Computed values

wurtzite AlN (space group No. 186), Mg replacing Al, defects of charge -1 at 1×10²⁰ cm⁻³, no scattering by free electrons or holes, mean over crystal directions by HSE06 (partly with r²SCAN force constants) + T-matrix and Boltzmann transport (remark: the same calculation in r2SCAN missed its lab check on dopants that give free carriers; the defect's scattering is probably a little low) → lattice thermal conductivity κL at 300 K for a boundary mean free path of 20 nm 33.8 W/m-K, lattice thermal conductivity κL at 300 K for a boundary mean free path of 100 nm 85.7 W/m-K, lattice thermal conductivity κL at 300 K for a boundary mean free path of 1000 nm 176 W/m-K